Task: estimate the r2SCAN result for ZnPdSrSb$_2$ [P4/nmm].
Answer: 4d orbital population per Pd atom (occupied states) 9.5, band center ε_4d − E$_F$ of occupied Pd states -3.42 eV, 3d orbital population per Zn atom (occupied states) 10, band center ε_3d − E$_F$ of occupied Zn states -7.98 eV, 5s orbital population per Sb atom (occupied states) 1.7 and band center ε_5s − E$_F$ of occupied Sb states -9.90 eV

Task: estimate the r2SCAN result for Sn$_3$Pd$_{12}$Nb [P4/mmm].
Answer: 4d orbital population per Nb atom (occupied states) 3.9, band center ε_4d − E$_F$ of occupied Nb states -3.65 eV, 4d orbital population per Pd atom (occupied states) 9.3, band center ε_4d − E$_F$ of occupied Pd states -3.32 eV, 5s orbital population per Sn atom (occupied states) 1.4 and band center ε_5s − E$_F$ of occupied Sn states -7.99 eV

Q: What does r2SCAN give for Ti5Ga2Sb2 [Cmce]?
A: The 3d orbital population per Ti atom (occupied states) is 2.9, the band center ε_3d − E$_F$ of occupied Ti states is -1.49 eV, the 4s orbital population per Ga atom (occupied states) is 1.2, the band center ε_4s − E$_F$ of occupied Ga states is -6.83 eV, the 4p orbital population per Ga atom (occupied states) is 2.6 and the band center ε_4p − E$_F$ of occupied Ga states is -2.50 eV.

Q: What does r2SCAN+rVV10 give for RbK3ZnSb2 [P63/mmc]?
A: The 4p orbital population per Rb atom (occupied states) is 6.0, the centroid of the occupied Rb 4p PDOS (E$_{VBM}$ = 0) is -12.10 eV, the 3p orbital population per K atom (occupied states) is 6.0, the centroid of the occupied K 3p PDOS (E$_{VBM}$ = 0) is -14.52 eV, the 3d orbital population per Zn atom (occupied states) is 10 and the centroid of the occupied Zn 3d PDOS (E$_{VBM}$ = 0) is -6.84 eV.

Task: estimate the r2SCAN+rVV10 result for Pb3HgO3 [R-3].
Answer: 6s orbital population per Pb atom (occupied states) 1.7, centroid of the occupied Pb 6s PDOS (E$_{VBM}$ = 0) -6.00 eV, 6p orbital population per Pb atom (occupied states) 1.3, centroid of the occupied Pb 6p PDOS (E$_{VBM}$ = 0) -2.60 eV, 5d orbital population per Hg atom (occupied states) 10 and centroid of the occupied Hg 5d PDOS (E$_{VBM}$ = 0) -5.86 eV

Task: estimate the r2SCAN result for AlGa$_5$Ti$_4$ [P4/m].
Answer: 3d orbital population per Ti atom (occupied states) 3.0, band center ε_3d − E$_F$ of occupied Ti states -1.58 eV, 4s orbital population per Ga atom (occupied states) 1.1, band center ε_4s − E$_F$ of occupied Ga states -6.95 eV, 4p orbital population per Ga atom (occupied states) 2.3 and band center ε_4p − E$_F$ of occupied Ga states -3.51 eV

Q: What does r2SCAN give for AlPtScLi [F$\bar{4}$3m]?
A: The 3d orbital population per Sc atom (occupied states) is 1.9, the band center ε_3d − E$_F$ of occupied Sc states is -2.09 eV, the 5d orbital population per Pt atom (occupied states) is 9.0, the band center ε_5d − E$_F$ of occupied Pt states is -3.71 eV, the 3p orbital population per Al atom (occupied states) is 2.7 and the band center ε_3p − E$_F$ of occupied Al states is -2.37 eV.

Task: estimate the r2SCAN result for Ga$_2$ZnFeBa [P4/mmm].
Answer: 4s orbital population per Ga atom (occupied states) 1.5, band center ε_4s − E$_F$ of occupied Ga states -6.02 eV, 4p orbital population per Ga atom (occupied states) 2.5 and band center ε_4p − E$_F$ of occupied Ga states -2.28 eV